{"compound": "CaSe2O5", "space_group": "C2/c, no. 15", "method": "PBEsol", "heat of formation [eV per atom]": -1.52}
{"compound": "(11-20) Ca2LaBiO6 surface", "space_group": "R-3, no. 148", "system": "film thickness 6.0 Å", "method": "PBEsol", "IP [eV]": 5.62}
{"compound": "Ca3PbGe2O8", "space_group": "C2, no. 5", "method": "HSE06", "harmonic mean of the directional hole effective masses [m₀]": 1.279, "modulus of rigidity (Hill average) [GPa]": 35.03, "isotropic Young's modulus in the Voigt–Reuss–Hill (VRH) scheme [GPa]": 93.22, "max. Γ phonon freq. (computed cell) [cm⁻¹]": 772.1, "Poisson's ratio (Voigt–Reuss–Hill average)": 0.331, "longitudinal wave speed cL in a polycrystal [km/s]": 5.321}
{"compound": "(100) LaRuSn3 surface", "space_group": "I4mm, no. 107", "system": "film thickness 9.5 Å", "method": "optPBE-vdW", "remark": "doubtful", "density of states within about 0.2 eV of the Fermi energy [states/eV per atom]": 0.649}